Calculated properties

When a neutral arsenic-site vacancy in Zr5Bi3As in P63/mcm, #193 (36-atom cell, from the pure elements) is calculated with r2SCAN (remark: doubtful: it includes the strain energy of another functional's geometry), the formation energy is 1.40 eV. We ran PBEsol on a neutral phosphorus-site vacancy in ordered InAs0.75P0.25 in P-43m, #215 (32-atom cell, from the pure elements) (remark: doubtful: it includes the strain energy of another functional's geometry) and found that its formation energy is 2.73 eV. We ran PET-OMat-S (machine-learned potential) on a neutral Sn vacancy (site 2 of 4) in SnSi2 in P3m1 (36-atom cell, Sn-rich) and found that its formation energy is 2.28 eV. When a neutral Ni-on-Nb antisite in NbNiSi in F-43m (24-atom cell, from the pure elements) is calculated with r2SCAN+rVV10 (remark: doubtful: it includes the strain energy of another functional's geometry), the formation energy is 0.07 eV. We ran PBE on neutral interstitial antimony in CdZrSb2 in P3m1, #156 (36-atom cell, from the pure elements) and found that its formation energy is 0.69 eV. When a neutral Cs vacancy in Cs2NbF6 in P-3m1 (27-atom cell, from the pure elements) is calculated with PET-OMat-S (machine-learned potential), the formation energy is 1.87 eV. We ran r2SCAN on a neutral phosphorus-on-arsenic antisite in Ga2AlPAs2 in Imm2, #44 (30-atom cell, from the pure elements) (remark: doubtful: it includes the strain energy of another functional's geometry) and found that its formation energy is -0.13 eV. When a neutral magnesium-site vacancy (next to 4 Ga and 4 K) in K2Mg3Ga3 in R3m, #160 (32-atom cell, from the pure elements) is calculated with r2SCAN (remark: doubtful: it includes the strain energy of another functional's geometry), the formation energy is -1.41 eV. When a neutral indium-on-aluminum antisite (next to 3 N and 1 P) in In3Al3N4P2 in P3m1, #156 (36-atom cell, from the pure elements) is calculated with PBE+D3, the formation energy is 0.85 eV. We ran optB88-vdW on a neutral lithium-site vacancy in MnPd2Li in Fm-3m, #225 (32-atom cell, from the pure elements) (remark: doubtful: it includes the strain energy of another functional's geometry) and found that its formation energy is 1.66 eV. When a neutral sulfur-on-selenium antisite (site 1 of 2) in ordered SnS1.5Se0.5 in P3m1, #156 (36-atom cell, from the pure elements) is calculated with r2SCAN+rVV10 (remark: doubtful: it includes the strain energy of another functional's geometry), the formation energy is -0.30 eV. We ran r2SCAN on a neutral oxygen-site vacancy (site 4 of 6) in Ga4SnSiO10 in Amm2, #38 (48-atom cell, from the pure elements) and found that its formation energy is 4.96 eV. We ran PBE on a neutral aluminum-site vacancy (next to 1 As and 3 Sb) in ordered AlAs0.5Sb0.5 in R3m, #160 (28-atom cell, from the pure elements) (remark: doubtful) and found that its formation energy is 2.23 eV. When a neutral interstitial hydrogen atom in TiSnSe4 in P-3m1, #164 (24-atom cell, from the pure elements) is calculated with SevenNet-l3i5 (machine-learned potential) (remark: doubtful: it includes the strain energy of another functional's geometry), the formation energy is 0.93 eV. We ran MACE-MPA-0+D3(BJ) (machine-learned potential) on a neutral selenium-on-tellurium antisite in a sheet of ordered AlTe0.5Se0.5 (36-atom cell, from the pure elements) and found that its formation energy is -0.93 eV. When a neutral zinc-site vacancy (next to 3 S and 1 Te) in Zn4SSeTe2 in P3m1, #156 (32-atom cell, from the pure elements) is calculated with PET-OMat-S (machine-learned potential), the formation energy is 2.18 eV. When a neutral zinc-site vacancy in defect chalcopyrite ZnIn2Se4 (under -1% of biaxial strain in the (001) plane, 35-atom cell, from the pure elements) is calculated with PBE (remark: doubtful: it includes the strain energy of another functional's geometry), the formation energy is 2.98 eV. We ran r2SCAN on a neutral silicon-site vacancy (site 2 of 2) in SnGeSi2O8 in Cmm2, #35 (24-atom cell, from the pure elements) and found that its formation energy is 14.59 eV. We ran MS2 on a neutral Ge vacancy (site 1 of 2) in Ge3Si5 in Amm2 (under +4.5% of biaxial strain in the (001) plane, 32-atom cell, Ge-rich) (remark: doubtful: it includes the strain energy of another functional's geometry) and found that its formation energy is 4.21 eV. When a neutral silicon-on-germanium antisite in ordered Ge0.5Si0.5O2 in P21, #4 (24-atom cell, from the pure elements) is calculated with MACE-MPA-0 (machine-learned potential), the formation energy is -3.51 eV. We ran MACE-MPA-0 (machine-learned potential) on a neutral carbon-site vacancy in Zr3C2 in R-3c, #167 (30-atom cell, C-rich) and found that its formation energy is 1.85 eV. We ran PBEsol+D3 on a neutral bismuth-on-antimony antisite in La4BiSb3 in Pm-3m, #221 (32-atom cell, from the pure elements) (remark: doubtful: it includes the strain energy of another functional's geometry) and found that its formation energy is 0.31 eV. We ran MS2 on neutral interstitial nitrogen in GaAl2N3 in P-3m1, #164 (24-atom cell, from the pure elements) (remark: doubtful: it includes the strain energy of another functional's geometry) and found that its formation energy is 5.67 eV. We ran SevenNet-l3i5+D3(BJ) (machine-learned potential) on a neutral indium-site vacancy (site 2 of 2) in InGaAlN3 in P3m1, #156 (36-atom cell, from the pure elements) and found that its formation energy is 5.51 eV.